Simulation summary

| Compound | Symmetry | System | Method | Result |
|---|---|---|---|---|
| BaC₂ | R-3m, no. 166 | - | DFT-r2SCAN | average volume per atom 19.3 A^3/atom |
| TiOF₂ | P2₁/c, no. 14 | - | r²SCAN+rVV10 | magnetic moment per atom 0.00 Bohr magnetons per atom |
| KNbMoO6 | Cc | - | HSE06 with spin-orbit coupling | calculated energy gap 4.13 eV |
| ZnRh₂SnO₆ | C2/m, no. 12 | - | r²SCAN+rVV10 | crystal density 7.07 g/cm³; energy above the convex hull of competing phases 48 meV per atom |
| La₄AsO₂ | R-3m, no. 166 | - | r²SCAN+rVV10 | average volume per atom 27.5 A^3/atom |
| La2ZnRhSe6 | P1 | - | r²SCAN+rVV10 | energy above the convex hull of competing phases 57 meV per atom; energy of cohesion 4.66 eV atom⁻¹ |
| Co₅Ni₃ | Pn-3m, no. 224 | double counting: fixed, bands: pbesol, kelvin: 600 | PBEsol+DMFT at 600 K with a fixed double counting, paramagnetic | band gap of the paramagnetic state from DMFT 0.0 eV; DMFT mass enhancement 4.09; DMFT Sommerfeld coefficient per mole of formula units 433.5 mJ/(mol K²); largest persistent on-site moment along one axis in the paramagnetic DMFT solution 1.34 μ_B; largest DMFT instantaneous local moment m_inst along the spin quantisation axis 1.78 μ_B |
| BaCoInO₄ | I4/mcm, no. 140 | - | r²SCAN+U | formation energy from the elements -1.84 eV atom⁻¹ |